| crystal | symmetry | system | theory | remark | result | expt. |
|---|---|---|---|---|---|---|
| monoclinic PdAu3In | C2/c | - | optPBE-vdW | - | DOS within ~0.4 eV of E_F 0.293 states/eV per atom | - |
| tetragonal YGe2TaO8 | I-4 | neutral antisite Ta on the Ge sublattice (site 1 of 2), 24-atom supercell | PBEsol | - | total spin moment m_s of the cell 0.999 μ_B; maximum local spin moment 0.257 μ_B | - |
| ordered InSe0.75S0.25 | - | neutral missing In atom (site 3 of 8) in a sheet, 32-atom simulation cell, with respect to the elemental phases | r²SCAN+rVV10 | doubtful: it includes the strain energy of another functional's geometry | E_form 2.8 eV | - |
| cubic La6CSb2(111) surface | Fm-3m | 11.5 Å thick layer | PBEsol | - | WF 2.9 eV | - |
| trigonal Cr2InCl6(11-20) surface | P-31m | 9.3 Å thick layer | HSE06 | - | EA 6.3 eV | - |
| RuCo2Ni3Al6 | Pmm2 | - | PBEsol | doubtful | maximum local spin moment 0.080 μ_B | - |
| In2Te5(II) | - | free-standing 2D crystal, thickness of 3 layers | rVV10 | - | effective mass of electrons 0.24 m_0 | - |
| hexagonal YFBr2 | P6_3/mmc | free-standing 2D crystal, 1 monolayer | r²SCAN+D3(BJ) | - | ionization potential 7.9 eV | - |
| cubic TaMn(110) surface | Pm-3m | 8.6 Å thick layer | LDA | - | WF 5.0 eV | - |
| hexagonal CaPd4Al6 | P-6m2 | - | M06-SX | - | DOS within ~0.4 eV of E_F 0.251 states/eV per atom | - |
| orthorhombic Ca2In3(100) surface | Fdd2 | 8.1 Å thick layer | PBEsol | - | WF 3.4 eV | - |
| CuGePSe | R3m | - | HSE06 | - | DOS within ~0.2 eV of E_F 0.035 states/eV per atom | - |
| orthorhombic Cu2CdSnS2Se2 | Fmm2 | P on the Se site, on 1 of 8 sublattice sites | PBEsol+D3(BJ) | doubtful: it includes the strain energy of another functional's geometry | substitution energy E_sub 0.9 eV | - |
| orthorhombic IrBi3O7 | Cmcm | N on the O site (site 2 of 4), on 1 of 28 sublattice sites | PBEsol | - | substitution energy E_sub 2.1 eV | - |
| trigonal InSb | P3m1 | As on the In site, on 1 of 18 sublattice sites | HSE06 | - | theoretical largest spacing between adjacent energy levels near the Fermi level 0.391 eV; theoretical electronic gap between occupied and empty levels 0.391 eV; total spin moment m_s of the cell 0.000 μ_B; maximum local spin moment 0.000 μ_B | undoped InSb (zincblende, F-43m): band gap 0.18 eV (298 K) |
| trigonal LaAuZnAs2 | P3m1 | neutral missing Zn atom, 45-atom supercell | TASK | - | DOS within ~0.4 eV of E_F 0.136 states/eV per atom | - |
| orthorhombic ordered Cd0.2Zn0.8S0.6Te0.4 | Imm2 | - | HISS+SOC | - | theoretical minimum direct band gap 1.897 eV | - |
| monoclinic In6AsSb5 | C2 | neutral missing Sb atom (site 3 of 5), 36-atom supercell | HSE06 | - | theoretical largest spacing between adjacent energy levels near the Fermi level 0.449 eV; theoretical electronic gap between occupied and empty levels 0.000 eV | - |
| NaHf2VF11 | C2/m | neutral F vacancy (site 5 of 5), 30-atom cell | r2SCAN | - | total spin moment m_s of the cell 7 μ_B; maximum local spin moment 2.526 μ_B | - |
| InSnBi | P3m1 | - | PBEsol | - | DOS within ~0.4 eV of E_F 0.481 states/eV per atom | - |
| MgZrAg | P4/nmm | - | EAM (force field) | doubtful: it relaxed to a cell whose proportions differ from the given one's by over 8% | G_Hill 18.49 GPa; polycrystalline Young's modulus (Hill) 50.90 GPa; elastic constant C11 73.21 GPa; elastic constant C12 69.63 GPa; elastic constant C13 65.97 GPa; elastic constant C33 69.64 GPa | - |
| 1T-PtSe2 | - | Zr on the Pt site, on 1 of 9 sublattice sites | rVV10 | - | substitution energy E_sub -1.8 eV | - |
| cubic ZrNbMn2 | Fm-3m | - | r²SCAN-L | - | DOS within ~0.2 eV of E_F 0.700 states/eV per atom; average electron speed at the Fermi level 4.308 10⁵ m/s; spin polarization P close to the Fermi level -45.59 %; maximum local spin moment 0.492 μ_B | - |
| monoclinic Ga5AlAsSb5 | Pm | - | SG4 | - | theoretical electronic gap between occupied and empty levels 0.022 eV | - |